Calculated properties

At the PET-OMAD-S (machine-learned potential) level, SnGe3Sb4 (P-3m1) (remark: doubtful: the cell and its end members may not have kept one structure) shows a GeSb–SnSb mixing energy (P63/mmc endmembers as reference) of 3.734 meV atom⁻¹.